transition-state theory on optB88-vdW//r²SCAN+rVV10 run on amorphous Si3N4 with F and NH surface densities of 4.3 and 4.3 nm⁻², respectively, reaction RuO4 → RuO4* (in which the surface's N-Si bond parts), 1.16 nm² cell, gas at 10 Pa (remark: r2SCAN+rVV10 missed its lab check on sticking probabilities; its edge-sharing tetrahedra may be unusually reactive; one patch of a glass that a learned potential made; the slab has a lower form; with estimated vibrations) finished: log10 k_fwd (k_fwd in s⁻¹, adsorbed reactant) at 250 °C = 0.5
transition-state theory on optB88-vdW//r²SCAN+rVV10 run on bare Co(0001), reaction [C6H17N2Si]* + Ru(EtCp)2 → EtCp* + [C6H17N2Si]Ru(EtCp)* (Ru(EtCp)2 = bis(ethylcyclopentadienyl)ruthenium) at a full inhibitor layer of bis(dimethylamino)dimethylsilane (bound by SiMe2(NMe2)2 → SiC6H17N2* + ½ H2; 0.7 per nm²), 1.47 nm² cell, gas at 10 Pa (remark: not checked against measurements; from a constrained structure, not a true saddle; with estimated vibrations) finished: log10 k_fwd (k_fwd in s⁻¹, adsorbed reactant) at 250 °C = -5.8
transition-state theory on HSE06-D3(BJ)//r²SCAN+rVV10 run on amorphous Si2N2O with 1.7 NH2, 3.4 OH and 3.4 NH per nm², reaction O-H* + Ru(tmm)(CO)3 → O-Ru(CO)3(tmm·H)* (Ru(tmm)(CO)3 = tricarbonyl(trimethylenemethane)ruthenium) at a full inhibitor layer of (dimethylamino)trimethylsilane (bound by SiMe3(NMe2) + H* → SiC3H9* + C2H7N; 2.5 per nm²), 1.18 nm² cell, gas at 10 Pa (remark: not checked against measurements; from a constrained structure, not a true saddle; its edge-sharing tetrahedra may be unusually reactive; one patch of a glass that a learned potential made; the slab has a lower form; with estimated vibrations) finished: log10 k_fwd (k_fwd in s⁻¹, adsorbed reactant) at 250 °C = -24.5
transition-state theory on rev-vdW-DF2//r²SCAN+rVV10 run on bare ruthenium(0001), reaction HfCp(NMe2)3 → Hf(C5H5)(NMe2)2* + NMe2* (HfCp(NMe2)3 = (cyclopentadienyl)tris(dimethylamido)hafnium) at a full inhibitor layer of acetylacetone (enol) (bound by Hacac → C5H7O2* + ½ H2; 2.5 per nm²), 1.57 nm² cell, gas at 10 Pa (remark: not checked against measurements; an unconfirmed saddle; the inhibitors move aside, over an unknown barrier; with estimated vibrations) finished: log10 k_fwd (k_fwd in s⁻¹, adsorbed reactant) at 250 °C = -17.3
transition-state theory on rev-vdW-DF2//r²SCAN+rVV10 run on bare tungsten(110), reaction [C2H5O]* + Hf(NEtMe)4 → NEtMe* + [C2H5O]Hf(NEtMe)3 (Hf(NEtMe)4 = tetrakis(ethylmethylamido)hafnium) at a full inhibitor layer of ethanol (bound by EtOH → C2H5O* + ½ H2; 6.7 per nm²), 1.48 nm² cell, gas at 10 Pa (remark: not checked against measurements; a structure isn't fully relaxed; an inhibitor lifts off the surface, over an unknown barrier; from a constrained structure, not a true saddle; with estimated vibrations) finished: log10 k_fwd (k_fwd in s⁻¹, adsorbed reactant) at 250 °C = -37.8
transition-state theory on HSE06-D3(BJ)//r²SCAN+rVV10 run on Si0.5Ge0.5(100), with OH on each dimer's Si and H on its Ge, on alternate sides of the row, reaction Ge-H* + BuSH → Ge-SBu* + H2 (BuSH = butanethiol), 1.22 nm² cell, gas at 10 Pa (remark: r2SCAN+rVV10 missed its lab check on sticking probabilities; one random arrangement of the alloy; with estimated vibrations) finished: log10 k_fwd (k_fwd in s⁻¹, adsorbed reactant) at 250 °C = -4.0
transition-state theory on rev-vdW-DF2//r²SCAN+rVV10 run on bare copper(111), reaction Ru(tmm)(CO)3 → Ru(tmm)(CO)2* + CO* (Ru(tmm)(CO)3 = tricarbonyl(trimethylenemethane)ruthenium) at a full inhibitor layer of benzotriazole (bound by benzotriazole → C6H4N3* + ½ H2; 4.7 per nm²), less one molecule per cell,, 1.48 nm² cell, gas at 10 Pa (remark: not checked against measurements; the inhibitors move aside, over an unknown barrier; with estimated vibrations) finished: log10 k_fwd (k_fwd in s⁻¹, adsorbed reactant) at 250 °C = -9.3
transition-state theory on ωB97M-V//r²SCAN+rVV10 run on amorphous SiO2 film surface with an areal OH density of 4.1/nm², reaction [CH3O3S]* + Ru(tmm)(CO)3 → [CH3O3S]Ru(tmm)(CO)2* + CO (Ru(tmm)(CO)3 = tricarbonyl(trimethylenemethane)ruthenium) at a full inhibitor layer of methanesulfonic acid (bound by MeSO3H + OH* → CH3SO3* + H2O; 3.4 per nm²), less one molecule per cell,, 1.45 nm² cell, gas at 10 Pa (remark: not checked against measurements; an unconfirmed saddle; one patch of a glass that a learned potential made; the slab has a lower form; with estimated vibrations) finished: log10 k_fwd (k_fwd in s⁻¹, adsorbed reactant) at 250 °C = -5.6
transition-state theory on optB88-vdW//r²SCAN+rVV10 run on amorphous Al2O3 film surface with an areal OH density of 7.2/nm², reaction [C4H12NSi]* + Mo(CO)6 → [C4H12NSi]Mo(CO)5* + CO at a full inhibitor layer of bis(dimethylamino)dimethylsilane (bound by SiMe2(NMe2)2 + H* → SiC4H12N* + C2H7N; 1.8 per nm²), less one molecule per cell,, 1.11 nm² cell, gas at 10 Pa (remark: not checked against measurements; one patch of a glass that a learned potential made; the slab has a lower form; with estimated vibrations) finished: log10 k_fwd (k_fwd in s⁻¹, adsorbed reactant) at 250 °C = -3.1
transition-state theory on rev-vdW-DF2//r²SCAN+rVV10 run on Si(100)-2×1:H, with a single H on every dimer atom, reaction Si-H* + PH3 → Si-PH2* + H2, 1.18 nm² cell, gas at 10 Pa (remark: this method missed its lab check on sticking probabilities; with estimated vibrations) finished: log10 k_fwd (k_fwd in s⁻¹, adsorbed reactant) at 250 °C = -7.5
transition-state theory on HSE06-D3(BJ)//r²SCAN+rVV10 run on native oxide of tungsten, modeled as amorphous WO3 with 4.1 OH per nm², reaction Hf(MeCp)2Me(OMe) → Hf(MeCp)2(OMe)* + Me* (Hf(MeCp)2Me(OMe) = methoxo(methyl)bis(methylcyclopentadienyl)hafnium), 1.46 nm² cell, gas at 10 Pa (remark: r2SCAN+rVV10 missed its lab check on sticking probabilities; a lower path may exist; one patch of a glass that a learned potential made; with estimated vibrations) finished: log10 k_fwd (k_fwd in s⁻¹, adsorbed reactant) at 250 °C = -0.2
transition-state theory on HSE06-D3(BJ)//r²SCAN+rVV10 run on amorphous HfO2 film surface with an areal OH density of 6.7/nm², reaction O-[C4H12NSi]* + HfCp2Me2 → O-Hf(C5H5)2Me* + [C4H12NSi]Me (HfCp2Me2 = bis(cyclopentadienyl)dimethylhafnium) at a full inhibitor layer of bis(dimethylamino)dimethylsilane (bound by SiMe2(NMe2)2 + H* → SiC4H12N* + C2H7N; 1.7 per nm²), 1.19 nm² cell, gas at 10 Pa (remark: not checked against measurements; a higher saddle may lie on the way; from a constrained structure, not a true saddle; one patch of a glass that a learned potential made; with estimated vibrations) finished: log10 k_fwd (k_fwd in s⁻¹, adsorbed reactant) at 250 °C = -22.7
transition-state theory on rev-vdW-DF2//r²SCAN+rVV10 run on bare molybdenum(110), reaction Mo(NtBu)2(NMe2)2 → Mo(NtBu)(NMe2)2* + NtBu* (Mo(NtBu)2(NMe2)2 = bis(tert-butylimido)bis(dimethylamido)molybdenum) at a full inhibitor layer of aniline (bound by aniline → C6H6N* + ½ H2; 2.6 per nm²), less one molecule per cell,, 1.54 nm² cell, gas at 10 Pa (remark: not checked against measurements; with estimated vibrations) finished: log10 k_fwd (k_fwd in s⁻¹, adsorbed reactant) at 250 °C = -6.2
transition-state theory on optB88-vdW//r²SCAN+rVV10 run on hydroxylated m-ZrO2(-111) slab carrying 4.5 bridging OH per nm², reaction O-H* + Ru(tmm)(CO)3 → O-Ru(CO)3(tmm·H)* (Ru(tmm)(CO)3 = tricarbonyl(trimethylenemethane)ruthenium) at a full inhibitor layer of acetic acid (bound by AcOH + OH* → C2H3O2* + H2O; 4.5 per nm²), less one molecule per cell,, 1.33 nm² cell, gas at 10 Pa (remark: not checked against measurements; with estimated vibrations) finished: log10 k_fwd (k_fwd in s⁻¹, adsorbed reactant) at 250 °C = -4.7